Calculated properties

When SnGd<sub>2</sub>I<sub>2</sub> (space group P-3m1) is calculated with r2SCAN+rVV10, the heat of formation is -1.28 eV per atom.